Calculated properties

A self-supporting film (orientation (111), thickness 0.68 nm) of platinum [Fm-3m] (3 atomic layers, with 7.5 N atoms/nm² adsorbed in an ordered layer on the top face) was studied in GGA-PBEsol (remark: the adsorbed layer is unstable against desorbing as molecules), where its relaxed interlayer spacing (layers 1 and 2 from the top) equals 2.330 Å and its relaxed interlayer spacing (layers 2 and 3 from the top) equals 2.297 Å.
the gas-phase protolysis SiH2ClNH2 + NH3 → SiH2(NH2)2 + HCl was studied in CCSD(T)//ωB97X-D3(BJ), where its reaction enthalpy at 298 K equals 41.6 kJ/mol.
Within r2SCAN + harmonic transition-state theory, Ar_i migration in elemental tantalum [Im-3m] (under 1 bar of Ar, as if the solution stayed dilute and no compound formed) (remark: not checked against measurements) is found to have a log10 of the permeability in atoms/(m s) (100 °C) of -110.4, a log10 of the permeability in atoms/(m s) (400 °C) of -54.4 and a log10 of the permeability in atoms/(m s) (800 °C) of -28.4.
Within ωB97M-V with measured sublimation enthalpies, the reaction Ir(hfac)(CO)2(g) + 3 O3(g) + 9/2 H2(g) → Ir(s) + CF3CHO(g) + CO2(g) + 3 CO(g) + 3 O2(g) + CH4(g) + H2O(g) + 3 HF(g) (hfac: hexafluoroacetylacetonate) (remark: this method missed its lab check) is found to have a reaction enthalpy at 298 K of -13.35 eV.
AlH3(N(CH3)3) adsorbed on Al-terminated θ-CuAl2(001) precovered with 3.3 (Cp) per nm² (1.83 nm² cell) was studied in optB88-vdW//rev-vdW-DF2 (remark: the same calculation in rev-vdW-DF2 missed its lab check on clean surfaces; the surface itself rearranges; an adsorbed state may be short-lived; the search may have missed a lower arrangement of the layer), where its adsorption energy (negative if bound) equals -1.09 eV.
Within RPBE on r2SCAN geometries, Si_i migration in molybdenum hemicarbide [Pbcn] (axes a < c < b) (remark: not checked against measurements) is found to have a migration barrier (along [001]) of 1.45 eV, a migration barrier (within the (010) plane) of 2.26 eV, a migration barrier (in all three dimensions) of 2.45 eV and a solution energy at the highest saddle (against bulk Si) of 4.99 eV.
A defect pair of Al replacing Si and B replacing Si (AlSi–BSi) in sinoite (disilicon dinitride oxide) (charge -1, spin 1/2, about C1 symmetry, nucleus: Si with 1 O at 1.61 Å and 3 N at 1.74 Å, 4.0 Å from the atom with the most spin) was studied in HSE, where its net spin on the atom (in its Voronoi cell) equals 0.002 electrons, its net s spin on the atom (in its PAW sphere) equals 0.001 electrons, its net p spin on the atom (in its PAW sphere) equals 0.002 electrons and its net d spin on the atom (in its PAW sphere) equals 0.001 electrons.
Within r2SCAN+rVV10 on rescaled r2SCAN geometries, the bound He–vacancy pair, with the vacancy on the Si site, in iridium monosilicide [Pnma] (He next to 6 Ir and 2 Si) (remark: not checked against measurements) is found to have a binding energy of interstitial He to the vacancy (positive if they attract, without zero-point energy) of 1.94 eV and a binding energy of interstitial He to the vacancy (positive if they attract, with zero-point energy from r2SCAN) of 2.01 eV.
Within r²SCAN, an O atom (bonded to 3 In; 3.89 Å from the defect) at interstitial H (charge -1; as a hydroxyl; nearest metals Zn at 2.4 Å, In at 2.6 Å, In at 2.9 Å, In at 3.0 Å and In at 3.0 Å) in amorphous indium zinc oxide with an atomic In:Zn ratio of 5:1 (remark: such values missed their lab check; a learned potential made the glass; the structure isn't a minimum in HSE06; it may ionize in a larger cell; metals trap two of the electrons, and in HSE06 such forms are almost never as stable as charge +1; includes a lasting rearrangement of the glass) is found to have a quadrupole coupling C_Q of ¹⁷O of 4.80 MHz and a field-gradient asymmetry η of 0.54.
tetragonal P42/nmc HfO2 co-doped with Al on 3.12% of cation sites and H on 1.56% of anion sites (stress-free, one quasi-random Hf31AlO63H cell) was studied in r2SCAN+rVV10 (remark: the tetragonal cell is distorted, and is tetragonal only on average), where its effective coordination number of H equals 2.1 and its mean bond length of H equals 2.064 Å.
Within DD-r2SCAN, a defect pair of F replacing O and Ti replacing Zr (FO–TiZr) in monoclinic zirconium oxide [P2_1/c] (in its lowest form at each charge) (remark: not checked against measurements) is found to have a relaxation volume (charge -1, Fermi level at the valence band top) of 1.6 Å³ and a relaxation volume (charge -1, Fermi level at the conduction band bottom) of 1.3 Å³.
O3 on a fluorinated bixbyite Y2O3(111) slab with 9.3 surface F per nm² (coverage 0.52 per nm², intact) was studied in rev-vdW-DF2//r2SCAN+rVV10 (remark: not checked against measurements; the gap nearly closes, so it's sensitive to the cell and method; one of several forms of this termination), where its adsorption energy (negative if bound) equals -0.76 eV.
An N atom (bonded to 6 Ti at 2.11 to 2.13 Å; 4.2 Å into the electrode from the electrode's outer plane) in a stack of a-Ta2O5 between two TiN(001) contacts was studied in r2SCAN ΔSCF (remark: atoms' shifts narrowly missed their lab check; one small model of the interface), where its core-level N 1s binding energy (from the Fermi level, calibrated to one measured line) equals 397.14 eV and its core-level N 1s binding-energy shift (relative to the mean line inside the electrode) equals -0.02 eV.
the reaction CH3CH2CHC* → CH3CHCHC* + H* on Al/Ru-terminated RuAl(110) was studied in RPBE//rev-vdW-DF2 (remark: not checked against measurements), where its reaction energy (each species adsorbed separately) equals -0.05 eV.
the transition state of the gas-phase reaction MoH2Cp2 + Si(OH)3(Si(OH)3) → MoH(Si(OH)3)Cp2 + SiH(OH)3 (singlet path; second reactant: a molecular model of an oxygen vacancy, which is an Si-Si bond; surface modeled: silica) was studied in ωB97X-D3(BJ), where its Si-H distance (forming bond) equals 1.74 Å and its Si-H Mayer bond order (forming bond) equals 0.35.
Within transition-state theory on r2SCAN+rVV10, the etch step (*Ge)GeH3 + *Ge-H → *Ge + *Ge + GeH4(g) (GeH4 leaving, with a neighbour's H; once the site has reacted with 2 H2) on germanium (100) surface in the 2×1 reconstruction with one hydrogen atom at each end of every dimer (1.28 nm² cell) (remark: this method missed its lab check on barriers) is found to have a log10 of the rate constant of crossing the barrier in s⁻¹ (25 °C) of -11.3, a log10 of the rate constant of crossing the barrier in s⁻¹ (250 °C) of -0.5 and a log10 of the rate constant of crossing the barrier in s⁻¹ (600 °C) of 5.3.